DFT results

Calculations on Si-site B at the (113) twin boundary in the C54 phase of TiSi₂ (replacing Si at 1.2 Å from the GB plane, one solute per 0.72 nm² of boundary, axes chosen so that a < b < c) with DFT-r2SCAN (remark: not checked against measurements; the solute relaxes over 1 Å off that site) yield an energy of the segregated solute minus that of the solute on a substitutional site in bulk TiSi₂ of -1.70 eV.